{"compound": "amorphous Ga-Zn-O with Ga:Zn = 1:5", "system": "O atom (bonded to 4 Zn; 2.58 Å from the defect) at interstitial H (charge -1; as H on metal; nearest metals Zn at 1.8 Å, Zn at 1.8 Å, Zn at 2.6 Å, Zn at 2.8 Å and Zn at 2.8 Å)", "method": "HSE06 on r²SCAN geometries", "remark": "such values missed their lab check; a learned potential made the glass; usually not the lowest form at this charge", "C_Q(¹⁷O) [MHz]": -2.25}
{"compound": "bare h-La₂O₃(0001)", "system": "surface O atom (bonded to 4 La; 0.8 Å below the adsorbate-free surface's top heavy atom) beside reacted HCOOH (split into CHO2 (on La) and H (on O)), coverage 0.83 per nm²", "method": "r²SCAN ΔSCF on r²SCAN+rVV10 geometries", "remark": "its lab check passed, but had no case like this; the substrate's O line converged slowly; other products may be lower", "initial-state component of the O 1s binding energy shift with respect to the substrate line [eV]": -0.27}
{"compound": "(Ba, Zr) co-substituted perovskite CaTiO₃ (6 Ba on Ca sites and 6 Zr on Ti sites per 8 formula units)", "system": "one quasi-random cell, stress-free", "method": "LDA", "remark": "not checked against measurements; the perovskite cell's tilts and polarity may come from its cation order", "formation energy relative to 0.25 perovskite CaTiO₃ + 0.75 perovskite BaZrO₃ [meV per formula unit]": 208.3}
{"compound": "2H-aluminum nitride", "system": "platinum substituting for aluminum (Pt_{Al}), charge -1, spin 1, about Cs symmetry, nucleus: Al with 4 N at 1.89 to 1.90 Å, 4.95 Å from the atom with the most spin", "method": "HSE06", "remark": "the isotropic part lacks core polarization", "²⁷Al isotropic hyperfine coupling constant [MHz]": 8.00, "axial part b of the aluminum-27 hyperfine interaction (A∥ = A_iso + 2b) [MHz]": 0.88}
{"compound": "aqueous cleavage of the Ge-O bond of Ge(GeH3)2(OH)-OGeH3 (a cluster model of germanium's native oxide) by H2O2 (keeping its O-O bond)", "system": "3 further explicit waters, etchant at 1 mol/L, associative path", "method": "LC-ωPBE-D3(BJ)/SMD//B3LYP-D4", "remark": "this method missed its lab check", "Δ‡G at 25 °C (greatest increase from the reactants or any preceding local minimum) [kJ/mol]": 91.8, "common logarithm of the transition-state theory (TST) rate per bond per second in 1 molar etchant at 25 °C": -3.3}
{"compound": "Mo (molybdenum)", "space_group": "Im-3m", "system": "ordered alloy with antimony at a site fraction x = 1/16 on the molybdenum sublattice, neutral Mo15Sb cell of symmetry Pm-3m, in tension along [100], other stresses relaxed", "method": "PBEsol", "true stress at 1% elongation [GPa]": 3.12, "true stress at 2.5% elongation [GPa]": 7.40, "true stress at 5% elongation [GPa]": 13.4, "true stress at 7.5% elongation [GPa]": 18.2, "true stress at 10% elongation [GPa]": 21.3, "true stress at 12.5% elongation [GPa]": 22.6}
{"compound": "polar orthorhombic (Pca21) Hf₀.₅Zr₀.₅O₂ with Y on 6.25% of the cation sites and H on 3.12% of the anion sites", "system": "stress-free, one quasi-random Hf15Zr15Y2O62H2 cell", "method": "r²SCAN+rVV10", "remark": "not checked against measurements", "average high-frequency dielectric constant ε∞": 4.86}
{"compound": "the reaction CH3CH2OH* → CH2CH2OH* + H* on Ru(0001) precovered with 1.3 dmpd per nm²", "system": "1.59 nm² cell, dmpd: 2,4-dimethylpentadienyl", "method": "rev-vdW-DF2", "breaking C-H bond distance at the TS [angstrom]": 1.50, "absolute value of the transition-state imaginary frequency, frozen slab [cm⁻¹]": 961, "net charge on the adsorbate at the saddle point (Bader partitioning) [e]": -0.19, "ZPVE correction to the forward barrier height [eV]": -0.15}
{"compound": "monoclinic zirconium oxide", "space_group": "P2₁/c", "system": "native zirconium interstitial (Zrᵢ), net spin 0 μB at charge +2 and 1 μB at charge +1", "method": "HISS", "remark": "this method missed its lab check", "(+2/+1) CTL above the VBM [eV]": 4.68, "(+2/+1) CTL below the CBM [eV]": 1.46}
{"compound": "Ti (titanium)", "space_group": "P6₃/mmc", "system": "Cu substituting for Ti at the unstable stacking fault for 1/3[-12-10] slip on (10-10)", "method": "PBEsol on r²SCAN geometries", "remark": "not checked against measurements", "segregation energy at the site closest to the fault plane (negative = bound) [eV]": 0.242, "segregation energy at the lowest-energy site near the fault (negative = bound) [eV]": -0.186}
{"compound": "amorphous HfO2 with 6.7 OH per nm², then modified (added HF: 0.8 per nm²)", "system": "recoil ejection of F from the surface, kick along the outward normal to the F atom, which has 1 F-Hf bond to the surface and lies 0.48 Å below the highest atom, 1.19 nm² cell at 0 K", "method": "r²SCAN molecular dynamics", "remark": "not checked against measurements; the fragment may still share charge with the slab where its flight was stopped; a learned potential made the glass", "outward kinetic energy of escaped fluorine (estimated, 8.904 eV recoil) [eV]": 0.50}
{"compound": "Ar at the coincidence interface of Mo(110) with TiN(001)", "system": "one solute atom per 0.84 nm², matched at 12:10 surface cells, rotated by 26.2°, TiN strained by -1.9% and -4.1%", "method": "r2SCAN", "remark": "this method missed its lab check; an idealized interface, with no sites tried inside the TiN; the fracture surfaces are metastable", "Rice-Wang embrittlement energy per solute atom, signed negative for embrittlers and positive for cohesion enhancers, solute ending up on the Mo fracture surface [eV]": -5.14, "change in work of separation per area for cleavage that leaves the solute on molybdenum [J/m^2]": -0.98}